{"formula": "CaGe3S4", "sg": "Pm", "case": "neutral S vacancy (site 4 of 4), 32-atom cell", "xc": "HSE12s", "calculated largest energy gap near the Fermi level [eV]": 0.823, "calculated occupied-unoccupied gap [eV]": 0.823}
{"formula": "Y₂MgO₄", "sg": "Imma", "case": "Sr at the Y position (6-fold site), sublattice concentration 1/8", "xc": "DFT (PBEsol)", "calculated largest energy gap near the Fermi level [eV]": 3.405, "calculated occupied-unoccupied gap [eV]": 0.000}